{"compound": "Mo₂O(PO₄)₂", "space_group": "Pnma", "method": "r2SCAN+U", "bulk modulus [GPa]": 70}
{"compound": "MnNi6As", "space_group": "Fm-3m", "method": "r²SCAN", "bulk modulus [GPa]": 188}
{"compound": "rhodium zinc germanide Rh₂ZnGe", "space_group": "Fm3̄m", "method": "r²SCAN", "bulk modulus [GPa]": 208}
{"compound": "lithium titanium vanadium oxide LiTiVO₄", "space_group": "Imma", "method": "r2SCAN+U+rVV10", "bulk modulus [GPa]": 133}
{"compound": "Pd2Pt8Zn", "space_group": "C2/m", "method": "r²SCAN", "bulk modulus [GPa]": 242}
{"compound": "scandium sulfide Sc₂S", "space_group": "P4/nmm", "method": "PBEsol", "bulk modulus [GPa]": 77}
{"compound": "Rb4ZrTe4", "space_group": "P42/nmc", "method": "r2SCAN+rVV10", "bulk modulus [GPa]": 15}
{"compound": "Li2SrCoO4", "space_group": "I-42m", "method": "r²SCAN", "bulk modulus [GPa]": 89}
{"compound": "Zn₂GeSiN₄", "space_group": "P2₁", "method": "r²SCAN", "bulk modulus [GPa]": 200}
{"compound": "Ba-Pd-In compound BaPd₃In₂", "space_group": "P6/mmm", "method": "r²SCAN", "bulk modulus [GPa]": 87}
{"compound": "HfPt2Cu", "space_group": "Pmmn", "method": "r²SCAN", "bulk modulus [GPa]": 211}
{"compound": "Sc2SiSe", "space_group": "R-3m", "method": "r2SCAN+rVV10", "bulk modulus [GPa]": 82}